the Ba-Bi compound Ba2Bi3 (Immm) was studied in PBEsol, where its smallest principal value of the phonon-limited resistivity tensor at 300 K equals 40.75 μΩ-cm, its ratio of the largest to the smallest principal resistivity equals 11.69, its Ziman resistivity ρ_e-ph at T = 77 K equals 19.90 μΩ-cm, its phonon-limited temperature coefficient of resistivity α (300 K) equals 0.337 % per K, its electron momentum relaxation time at 300 K (Drude model) equals 4.4 fs and its PBEsol plasma energy equals 3.65 eV.

Within PBEsol, SrPtP (strontium platinum phosphide) (P63/mmc) is found to have a smallest principal value of the phonon-limited resistivity tensor at 300 K of 23.98 μΩ-cm, a ratio of the largest to the smallest principal resistivity of 17.15 and a resistivity of a square wire of width 8 nm at 300 K of 32.2 μΩ-cm.